Calculated properties

According to PBEsol, H diffusion along the Σ7 (21-30)[0001] symmetric tilt grain boundary in hcp Ru (remark: the same calculation in r2SCAN missed its lab check) has a segregation energy from its most stable site in bulk Ru (negative if bound) of -0.32 eV.